First-principles data

Q: What does r2SCAN+rVV10 give for a shorted Hf0.5Zr0.5O2-based FeCAP (Pca21 phase, (111) orientation) with Rh(111) electrodes (6 cation planes thick, ordered alloy, fcc Rh strained to fit the film, abrupt single-domain model, polarization counted from cubic fluorite, with 1 O removed for each outermost cation at its top interface, polarized away from the top interface, at the interface that the polarization points toward) (remark: not checked against measurements)?
A: The areal number density of film Hf to electrode Rh contacts is 13.3 per nm², the shortest contact distance between film Hf and electrode Rh atoms is 2.88 Å and the average Hf(film)–Rh(electrode) bond length is 3.22 Å.